| Crystal | Case | Method | Remark | Result |
|---|---|---|---|---|
| V_N–H complex near the pseudomorphic Al0.25Ga0.75N/GaN(0001) interface | 1.6 Å into the Al0.25Ga0.75N from interface 2, the N face, (000-1), of GaN against Al0.25Ga0.75N | DFT (r2SCAN) | one site in one model; a metastable level in HSE06; the passivant doesn't stay bonded at the defect; the same calculation in HSE06 missed its lab check | transition level above valence band of GaN (+2/+1) 1.82 eV |
| N vacancy near the pseudomorphic Al0.5Ga0.5N/GaN(0001) interface | 6.1 Å into the Al0.5Ga0.5N from interface 1, the Ga-face (0001) of GaN against Al0.5Ga0.5N, site bonded to 2 Al + 2 Ga | hybrid DFT (HSE06) | one site in one model; one charge is only metastable; this method missed its lab check | transition level above valence band of GaN (+1/0) 3.30 eV; transition level below conduction band of GaN (+1/0) -0.08 eV; transition level above valence band of Al0.5Ga0.5N (+1/0) 3.53 eV; transition level below conduction band of Al0.5Ga0.5N (+1/0) 0.62 eV; transition level above valence band of GaN (0/-1) 3.56 eV; transition level below conduction band of GaN (0/-1) -0.35 eV |
| Ga_Al centre near the interface of Al2O3-capped GaN(0001) | depth 4.9 Å in a-Al2O3 from interface 2 with the N face (000-1) of GaN, site with 5 O neighbours | TASK | one site in one model; one charge is only metastable; includes a wider rearrangement of the stack; not converged with the cell's size; the same calculation in HSE06 missed its lab check | transition level above valence band of GaN (0/-2) 4.01 eV; transition level above valence band of GaN (-1/-2) 3.16 eV |
| an O vacancy with added N near the interface of SiO2 on GaN(1-100) | 0.7 Å into the amorphous SiO2 from interface 1 | HISS | one site in one model; the defect moves or rebonds away from this site; includes a wider rearrangement of the stack; the same calculation in HSE06 missed its lab check | transition level above valence band of GaN (+2/+1) 0.49 eV; transition level above valence band of GaN (+1/0) 0.33 eV |
| interstitial H near the Si3N4/GaN interfaces on both polar faces | 5.0 Å from interface 1 into the amorphous Si3N4 layer, Ga-polar GaN(0001) in contact with a-Si3N4, +1 charge state bonded to 1 N, -1 charge state bonded to 1 Si | TASK | one site in one model; its depth differs with its charge; the same calculation in HSE06 missed its lab check | transition level above valence band of GaN (+1/-1) 2.55 eV |
| Ga vacancy near the interface of a HfO2 layer on a GaN(0001) substrate | 1.6 Å deep in GaN from interface 2, the N-polar (000-1) face of GaN in contact with HfO2, 4-fold N coordinated | TASK | one site in one model; a metastable level in HSE06; the defect moves or rebonds away from this site; includes a wider rearrangement of the stack; not converged with the cell's size; the same calculation in HSE06 missed its lab check | transition level above valence band of GaN (+4/+3) 0.01 eV |
| Ga vacancy near the interface of an Al2SiO5 layer on a GaN(0001) substrate | Ga-face GaN(0001)/Al2SiO5, interface no. 1, 3.5 Å on the GaN side | TASK | one site in one model; the defect moves or rebonds away from this site; includes a wider rearrangement of the stack; the same calculation in HSE06 missed its lab check | transition level above valence band of GaN (+3/+2) 0.85 eV; transition level above valence band of GaN (+2/-1) 1.39 eV; transition level above valence band of GaN (+2/-2) 1.39 eV |